DFT results

HSE06 predicts that CaLaAgS3 in Pnma has a calculated band gap of 2.63 eV.

r2SCAN+rVV10 shifted to the HSE06 gap gives Tl2Zr(BO3)2 in #166 a refractive index at long wavelengths of 2.07, an electronic permittivity of 4.28, a refractive index at 589 nm of 2.13, a birefringence at long wavelengths of 0.116, a birefringence at 589 nm of 0.129 and a Abbe number of 24.

r2SCAN gives Sc4Co3Pd in #123 a nearest neighbours (Sc–Co) of 2.73 Å and a nearest neighbours (Sc–Pd) of 2.79 Å.

r2SCAN+rVV10 gives C14H8Cl2N4O2 in #12 a mean Bader basin volume (C) of 9.1 Å³, a mean Bader basin volume (H) of 6.1 Å³, a mean Bader basin volume (O) of 14.3 Å³, a mean Bader basin volume (N) of 16.3 Å³ and a mean Bader basin volume (Cl) of 31.5 Å³.

r2SCAN gives BiMgF5 in #71 a calculated least direct gap with spin-orbit coupling of 3.80 eV.

r2SCAN gives Nb2Ni3Rh3 in #47 an elastic constant (C11) of 368 GPa, an elastic constant (C12) of 182 GPa, an elastic constant (C13) of 200 GPa, an elastic constant (C22) of 360 GPa, an elastic constant (C23) of 189 GPa and an elastic constant (C33) of 367 GPa.

r2SCAN predicts that Ta6MnIn in Pm-3 has a reflectance (450 nm) of 57 %, a reflectance (550 nm) of 63 %, a reflectance (633 nm) of 66 % and a reflectance (650 nm) of 65 %.

r2SCAN predicts that NbPtGa in #187 has an interband ε2 (3 eV) of 16 and an interband ε2 (5 eV) of 17.

r2SCAN predicts that Li2AgGe in #166 has a states at the Fermi level per eV per atom of its element (Ag 4d) of 0.043, a states at the Fermi level per eV per atom of its element (Ge 4s) of 0.018 and a states at the Fermi level per eV per atom of its element (Ge 4p) of 0.39.

r2SCAN gives CaMnRuGe2 in I-4m2 a magnetisation of 0.40 T and a spin polarisation at Fermi level of -22 %.

r2SCAN gives Zr2Fe3Co in #166 (remark: metallic, and in good metals electrons carry most of the heat) a bulk over shear modulus of 1.89, a longitudinal sound speed of 5.58 km/s, a transverse sound speed of 3.11 km/s, a mean sound speed of 3.46 km/s, a Debye temperature of 420 K and a minimum lattice thermal conductivity of 1.1 W/(m K).

r2SCAN+rVV10 gives Ag2ZnSnTe4 in #121 an interband ε2 (3 eV) of 7.1 and an interband ε2 (5 eV) of 9.6.

r2SCAN+U predicts that SrAgPuCl6 in P-31c has an energy above hull of 67 meV/atom and a density of 4.11 g/cm³.

r2SCAN+rVV10 predicts that Ga2(SO4)(TeO3)(OH)2 in #11 has an electron mass (along b) of 1.6 m_e, an electron mass (at 3° from the normal to the bc plane) of 5.6 m_e and an electron mass (at 3° from c) of 14 m_e.

r2SCAN+rVV10 gives Rb7AuO2I2 in #44 a calculated least direct gap with spin-orbit coupling of 0.97 eV.

r2SCAN gives SrLa2Ge6 in #191 an energy of formation of -0.63 eV/atom.